{"formula": "indium-doped ZnTe (F-43m) with a dopant concentration of 2.8×10²⁰ atoms/cm³ (1.56% of the zinc replaced)", "case": "periodic array of neutral dopants, at the undoped r2SCAN+rVV10 lattice, site symmetry -43m", "xc": "r²SCAN", "remark": "not checked against measurements", "mean nearest-neighbor distance of In [Å]": 2.893, "displacement of In from the lattice site [Å]": 0.00, "magnetic moment per dopant [μB]": 0.91, "mean nearest-neighbor distance of the replaced atom in the undoped host [Å]": 2.633}